{"compound": "YNiCu", "space_group": "Pmma", "method": "MACE-MPA-0 (machine-learned potential)", "energy of formation [eV per atom]": -0.3}
{"compound": "Ir3Ni7", "space_group": "C2/m", "method": "r²SCAN+rVV10", "remark": "doubtful: it includes the strain energy of another functional's geometry", "energy of formation [eV per atom]": 0.1}
{"compound": "IrCo", "space_group": "R3m", "method": "LDA", "remark": "not the ground state; doubtful: it includes the strain energy of another functional's geometry", "energy of formation [eV per atom]": 0.1}
{"compound": "Ag2Zn2Sn", "space_group": "P4/mbm", "method": "HSE06", "remark": "doubtful: it includes the strain energy of another functional's geometry", "energy of formation [eV per atom]": 0.1}
{"compound": "Fe2Pd2NiPt5", "space_group": "P1", "method": "r²SCAN", "energy of formation [eV per atom]": -0.2}
{"compound": "Ti2V3Fe", "space_group": "R-3m", "method": "OFR2", "remark": "doubtful: it includes the strain energy of another functional's geometry", "energy of formation [eV per atom]": -0.2}
{"compound": "cubic pyrochlore Pb2Ta2O7", "method": "TPSS", "remark": "doubtful: it includes the strain energy of another functional's geometry", "energy of formation [eV per atom]": -2.3}
{"compound": "Ta3NbAu8", "space_group": "Immm", "method": "PET-OMat-S (machine-learned potential)", "energy of formation [eV per atom]": -0.1}
{"compound": "AuCuIn2Te4", "space_group": "I-4", "method": "optB86b-vdW", "energy of formation [eV per atom]": -0.2}
{"compound": "CaZn2AlSi", "space_group": "Imm2", "method": "HSE06", "remark": "doubtful: it includes the strain energy of another functional's geometry", "energy of formation [eV per atom]": -0.3}
{"compound": "BaSr2La4O9", "space_group": "R3", "method": "MACE-MPA-0 (machine-learned potential)", "energy of formation [eV per atom]": -3.2}
{"compound": "Nb4Ru8Li3In", "space_group": "Pm-3m", "method": "PBEsol", "energy of formation [eV per atom]": -0.1}
{"compound": "Ag2Fe2Rh8AlGa3", "space_group": "I4/mmm", "method": "r²SCAN", "remark": "doubtful: it includes the strain energy of another functional's geometry", "energy of formation [eV per atom]": -0.4}
{"compound": "Sb2SSeTe", "space_group": "Cm", "system": "isolated sheet, 1-layer slab", "method": "rVV10", "energy of formation [eV per atom]": -0.1}
{"compound": "Nb2TaMo3W3", "space_group": "Cm", "method": "r²SCAN", "energy of formation [eV per atom]": -0.1}
{"compound": "pyrite-type ZnSe2", "method": "WC", "remark": "doubtful: it includes the strain energy of another functional's geometry", "energy of formation [eV per atom]": -0.3}
{"compound": "ScHfN2", "space_group": "P4/mmm", "method": "LDA", "remark": "doubtful: it includes the strain energy of another functional's geometry", "energy of formation [eV per atom]": -2.6}
{"compound": "Sr4PSbICl", "space_group": "P2/m", "method": "PBEsol", "energy of formation [eV per atom]": -1.5}
{"compound": "BaPd2Ga", "space_group": "R-3m", "method": "HSE06", "remark": "doubtful: it includes the strain energy of another functional's geometry", "energy of formation [eV per atom]": -0.8}
{"compound": "Pb4Si4Ge3C5", "space_group": "Imm2", "method": "WC", "remark": "doubtful: it includes the strain energy of another functional's geometry", "energy of formation [eV per atom]": 0.6}
{"compound": "Cu2HgSiSe2Te2", "space_group": "Aem2", "method": "r²SCAN+D3(BJ)", "remark": "doubtful: it includes the strain energy of another functional's geometry", "energy of formation [eV per atom]": -0.2}
{"compound": "Hf4Ti8Bi3Sb", "space_group": "Cm", "method": "r²SCAN", "energy of formation [eV per atom]": -0.2}
{"compound": "Ru7Ni3", "space_group": "P-6m2", "method": "MACE-MPA-0 (machine-learned potential)", "energy of formation [eV per atom]": 0.1}
{"compound": "SnGe7C2", "space_group": "I-4m2", "method": "r²SCAN", "energy of formation [eV per atom]": 0.5}